InP (space group F-43m, #216), Frank partial bounding an extrinsic stacking fault, Burgers vector b = 1/3⟨111⟩, dislocation line ∥ ⟨110⟩, stacking fault plane (111), most stable core found, periodic dipole array, core–core distance 21 Å by r2SCAN meta-GGA (remark: not checked against measurements) -> lowest change in an atom's Voronoi volume from the bulk (at the P core) -18.2 %, highest change in an atom's Voronoi volume from the bulk (at the P core) 12.2 %